DFT results

compound, symmetry, functional, formation energy referenced to the Cmc21 phases of SrCaZnAs2 and SrCaZnBi2 [meV per atom]
SrCaZnBiAs, Cmc21, BEEF-vdW, 3.485